## BaGe$_4$Rh$_2$S$_6$ (Pbca), at T = 600 K
r2SCAN results
lattice thermal conductivity κ$_L$ in the a direction: 2.2 W/(m·K)
κ$_{lat}$ (b axis): 1.3 W/(m·K)
κ$_{lat}$ (c axis): 1.9 W/(m·K)

## Ba$_2$Ge$_2$Se$_5$ (Pnma), at T = 600 K
r2SCAN+rVV10 results
phononic part of the thermal conductivity: 0.55 W/(m·K)
κ$_L$ (isotopically pure): 0.56 W/(m·K)
phonon thermal conductivity κ$_{ph}$ in grains of size 100 nm: 0.49 W/(m·K)
lattice thermal diffusivity: 0.40 mm²/s
isochoric heat capacity Cv: 1.39 MJ/(m³ K)
heat-capacity-weighted anharmonic linewidth (% of frequency): 4.7